r2SCAN+rVV10 run on C₁₅H₁₁FN₂O₃S (#2) finished: field gradient Vzz (S) = 7.85 ×10²¹ V/m², field gradient's asymmetry (S) = 0.06, quadrupole coupling size (S) = 13.2 MHz, highest NQR line (S) = 6.59 MHz, field gradient Vzz (F) = 27.2 ×10²¹ V/m², field gradient's asymmetry (F) = 0.20
r2SCAN+rVV10 run on CrCuRbSTe₂ (#11) finished: field gradient Vzz (S) = -4.42 ×10²¹ V/m², field gradient's asymmetry (S) = 0.16, quadrupole coupling size (S) = 7.41 MHz, highest NQR line (S) = 3.72 MHz
r²SCAN run on B₂FeRh₄RuSc₂ (#127) finished: field gradient Vzz (Ru) = -5.80 ×10²¹ V/m², field gradient's asymmetry (Ru) = 0.69, quadrupole coupling size (Ru) = 64.5 MHz, highest NQR line (Ru) = 18.0 MHz, field gradient Vzz (Rh) = -3.59 ×10²¹ V/m², field gradient's asymmetry (Rh) = 0.13
r²SCAN run on solongoite B₃Ca₂ClH₄O₈ finished: field gradient Vzz (Cl) = -3.38 ×10²¹ V/m², field gradient's asymmetry (Cl) = 0.49, quadrupole coupling size (Cl) = 6.68 MHz, highest NQR line (Cl) = 3.47 MHz
r²SCAN run on AlLa₄OSn (#63) finished: field gradient Vzz (O) = 3.32 ×10²¹ V/m², field gradient's asymmetry (O) = 0.01, quadrupole coupling size (O) = 2.06 MHz, highest NQR line (O) = 0.617 MHz
r²SCAN run on Ge₂InLiYb₂ (#62) finished: field gradient Vzz (Li) = 0.02 ×10²¹ V/m², field gradient Vzz (In) = 0.54 ×10²¹ V/m², field gradient's asymmetry (In) = 0.58, quadrupole coupling size (In) = 10.1 MHz, highest NQR line (In) = 1.64 MHz
r²SCAN run on CrNi₂Pd (#123) finished: field gradient Vzz (Cr) = 0.80 ×10²¹ V/m², field gradient's asymmetry (Cr) = 0.00, quadrupole coupling size (Cr) = 2.92 MHz, highest NQR line (Cr) = 1.46 MHz, field gradient Vzz (Ni) = 2.01 ×10²¹ V/m², field gradient's asymmetry (Ni) = 0.74
r2SCAN+rVV10 run on Mg2CdZn2Se5 (Imm2) finished: field gradient Vzz (Mg) = -0.193 ×10²¹ V/m², field gradient's asymmetry (Mg) = 0.64, quadrupole coupling size (Mg) = 0.930 MHz, highest NQR line (Mg) = 0.261 MHz, field gradient Vzz (Cd) = -2.45 ×10²¹ V/m², field gradient's asymmetry (Cd) = 0.40
r²SCAN run on CaYAu5Ga2 (P4/mmm) finished: field gradient Vzz (Ga) = 1.73 ×10²¹ V/m², field gradient's asymmetry (Ga) = 0.00, quadrupole coupling size (Ga) = 7.15 MHz, highest NQR line (Ga) = 3.58 MHz
r2SCAN+U run on BaCu₂O₄Sr (#38) finished: field gradient Vzz (Ba) = -6.25 ×10²¹ V/m², field gradient's asymmetry (Ba) = 0.79, quadrupole coupling size (Ba) = 35.7 MHz, highest NQR line (Ba) = 19.6 MHz, field gradient Vzz (Sr) = 3.62 ×10²¹ V/m², field gradient's asymmetry (Sr) = 0.53
r²SCAN run on BHK₂O₂ (#36) finished: field gradient Vzz (K) = 1.08 ×10²¹ V/m², field gradient's asymmetry (K) = 0.27, quadrupole coupling size (K) = 1.58 MHz, highest NQR line (K) = 0.800 MHz, field gradient Vzz (H) = 1.35 ×10²¹ V/m², field gradient's asymmetry (H) = 0.06
r²SCAN run on AgAu₂ScZn₂ (#164) finished: field gradient Vzz (Zn) = 5.96 ×10²¹ V/m², field gradient's asymmetry (Zn) = 0.00, quadrupole coupling size (Zn) = 17.6 MHz, highest NQR line (Zn) = 5.28 MHz